Computed values

| Formula | Space group | System | Functional | Result |
|---|---|---|---|---|
| GeSb2S4 | R3m, No. 160 | neutral point defect Sb_i, 28-atom supercell | rev-vdW-DF2 | calculated gap between filled and empty levels 0.000 eV |
| SnSi5Ge6 | P3m1 | neutral Sn-on-Ge antisite (site 6 of 6), 36-atom cell | PBEsol | calculated gap between filled and empty levels 0.000 eV |
| Pb15SbS16 | R3m, No. 160 | - | PBEsol | calculated gap between filled and empty levels 0.000 eV |
| NaH3SO5 | Cc, No. 9 | point defect N_O (site 5 of 5), x_N = 10% | PBE0@PBE | calculated gap between filled and empty levels 5.271 eV; net spin moment of the cell 1 μB; largest spin moment on one atom 0.331 μB |
| In5PAs4 | R3m | Ge substituting for As (site 1 of 4), 25% Ge | r2SCAN+rVV10 | calculated gap between filled and empty levels 0.000 eV |
| Sr3In6PbAs5 | P3, No. 143 | dopants far apart | r2SCAN | calculated gap between filled and empty levels 0.000 eV |
| MgSnN2 | P3m1, No. 156 | point defect O_N (next to 1 Mg and 3 Sn), x_O = 25% | PBE | calculated gap between filled and empty levels 0.000 eV |
| In3GaAs4 | R3m | Al substituting for Ga, 1 in 4 | AM05 | calculated gap between filled and empty levels 0.000 eV |